First-principles data

- (11$\bar{2}$0)-oriented PbAl$_{2}$ZrO$_{6}$ surface [P$\bar{3}$m1, No. 164], 5.2 Å film: HISS+SOC (remark: doubtful: it includes the strain energy of another functional's geometry) surface energy per unit area 0.65 J/m²
- TiAl$_{3}$ (titanium trialuminide) [I4/mmm, No. 139], magnesium incorporated on the titanium sublattice (site 1 of 2), 25% Mg: BLYP density of states within about 0.4 eV of the Fermi energy 0.454 states/eV per atom
- Cd4ZnS4Te [I-4m2], (100) surface, 6.2 Å film: LDA electron affinity χ 4.31 eV
- ordered MgSe$_{0.5}$Te$_{0.5}$ [P4/mmm, No. 123], antimony incorporated on the selenium sublattice, 12.5% Sb: r2SCAN cell length a 4.075 angstrom, unit-cell parameter c 5.753 angstrom, mean distance between the dopant and its 6 nearest neighbours 2.978 angstrom, ΔV$_{atom}$/V$_{atom}$ 1.466 %
- TaSiTe [P4/nmm, No. 129], neutral antisite silicon on the tantalum sublattice, 24-atom cell: r2SCAN+rVV10 average outward displacement of the defect's nearest neighbors 0.043 angstrom, maximum displacement of a host atom from its unrelaxed position 0.079 angstrom
- CoFe, (110)-cut slab, about 8 Å thick, with Pt for the outermost Fe: r2SCAN net spin moment 1.79 μB per atom
- ordered PtSe$_{1.5}$S$_{0.1}$Te$_{0.4}$ [P1, No. 1]: r2SCAN density of states within about 0.4 eV of the Fermi energy 0.249 states/eV per atom
- KAlS$_{2}$ [C2/c, No. 15]: PBEsol+D3(BJ) average volume per atom 24.1 Å³ per atom
- Rb$_{2}$LaOsO$_{6}$ [Fm$\bar{3}$m, No. 225], scandium incorporated on the lanthanum sublattice, 1 in 4: SevenNet-l3i5 (machine-learned potential) substitutional energy 1.12 eV
- Ti$_{2}$IrRh$_{9}$ [P4/mmm, No. 123], neutral rhodium vacancy defect (site 2 of 4), 48-atom cell, from the pure elements: r2SCAN+SOC (remark: doubtful: it includes the strain energy of another functional's geometry) defect formation enthalpy ΔH$_{f}$ 2.77 eV
- ordered ZnGeTe$_{0.5}$Se$_{0.5}$ [Pm, No. 6]: PBEsol density of states within about 0.4 eV of the Fermi energy 0.364 states/eV per atom, excess enthalpy over a mechanical mixture of P3m1 ZnGeTe and P3m1 ZnGeSe 9.804 meV per atom
- SiO$_{2}$ (silicon(IV) oxide) [Cmc2$_{1}$, No. 36], fluorine incorporated on the oxygen sublattice (site 2 of 5), 1 in 16: TM (remark: doubtful: it includes the strain energy of another functional's geometry) substitutional energy 3.77 eV
- ZrTi$_{2}$Te$_{6}$ [P$\bar{3}$1m, No. 162]: HSE06 calculated band-gap energy 0.00 eV
- RhCo [P4/mmm, No. 123]: WC net spin moment 1.04 μB per atom
- ZrMnPt$_{2}$ [I4/mmm, No. 139], neutral manganese vacancy defect, 32-atom cell: r2SCAN average outward displacement of the defect's nearest neighbors -0.034 angstrom, maximum displacement of a host atom from its unrelaxed position 0.169 angstrom
- (100)-oriented Sr$_{2}$SnSb$_{2}$ surface [P4/mbm, No. 127], 4.1 Å film: PET-OMAD-S (machine-learned potential) surface energy per unit area 0.54 J/m²
- KLi$_{2}$F$_{3}$ [I4/mmm, No. 139], neutral fluorine vacancy defect (4-fold site), 54-atom cell: WC total spin magnetic moment of the cell 1 μB, maximum spin magnetic moment on a single atom 0.136 μB
- (010)-oriented InAlTe$_{3}$ surface [Cc, No. 9], 12.9 Å film: N12-SX ionization energy 5.27 eV
- YIrPtSi$_{2}$ [P4/nmm, No. 129], neutral antisite platinum on the iridium sublattice, 40-atom cell, from the pure elements: vdW-DF (remark: doubtful: it includes the strain energy of another functional's geometry) defect formation enthalpy ΔH$_{f}$ 0.34 eV
- MnPdS2 [R-3m], (10-10) surface, 5.4 Å film: PBEsol density of states within about 0.2 eV of the Fermi energy 0.566 states/eV per atom, spin polarization P close to the Fermi level 3.81 %, maximum spin magnetic moment on a single atom 2.330 μB
- Ca$_{6}$AuSb$_{2}$, (10$\bar{1}$0)-cut slab, about 14 Å thick (on the ordered crystal's own axes), with Ba for the outermost Ca: v2-sregTM calculated band-gap energy 0.00 eV
- (100)-oriented NbAu surface [Cmme, No. 67], 5.4 Å film: HSE06 calculated band-gap energy 0.00 eV
- NbIr [Pmma, No. 51]: HSE06 (remark: doubtful: it includes the strain energy of another functional's geometry) enthalpy of formation -0.64 eV per atom
- NiSi (nickel monosilicide) [Pmmn, No. 59], iron incorporated on the nickel sublattice, 1 in 16: HSE06 density of states within about 0.4 eV of the Fermi energy 0.162 states/eV per atom
- Cu2CrSe4 [P-42m], sheet, 2 layers: LDA (remark: doubtful: the gap is so narrow that the bands may be crossed or inverted) calculated band-gap energy 0.07 eV
- Ti$_{6}$GeSi$_{2}$ [P31m, No. 157], neutral titanium vacancy defect (4-fold site), 54-atom cell: r2SCAN density of states within about 0.4 eV of the Fermi energy 0.695 states/eV per atom
- Al$_{3}$B$_{2}$P$_{3}$As$_{2}$ [R3m, No. 160], neutral aluminum vacancy defect (next to 4 P), 70-atom cell, from the pure elements: optB88-vdW (remark: doubtful: it includes the strain energy of another functional's geometry) defect formation enthalpy ΔH$_{f}$ 3.21 eV
- cubic trihafnium tetranitride [I$\bar{4}$3d, No. 220], iridium incorporated on the hafnium sublattice, 1 in 12: LDA (remark: doubtful: it includes the strain energy of another functional's geometry) substitutional energy 7.71 eV
- Bi$_{3}$TeS$_{2}$ [P$\bar{3}$m1, No. 164], phosphorus incorporated on the sulfur sublattice (6-fold site), 1 in 12: r2SCAN+D3(BJ) calculated largest spacing between adjacent energy levels near the Fermi level 0.203 eV, calculated energy gap between occupied and unoccupied states 0.000 eV
- K$_{2}$LaBiSe$_{4}$ [P2/m, No. 10]: HSE06 average volume per atom 31.5 Å³ per atom
- (11$\bar{2}$0)-oriented CrWN$_{2}$ surface [R3m, No. 160], 7.1 Å film: PBEsol (remark: not the ground state; doubtful) surface energy per unit area 2.12 J/m²
- (101)-oriented Nb$_{2}$Pt surface [I4/mcm, No. 140], 12.0 Å film: HISS calculated band-gap energy 0.00 eV [experiment: bulk Nb2Pt (P42/mnm): band gap 0 eV (a metal, no gap)]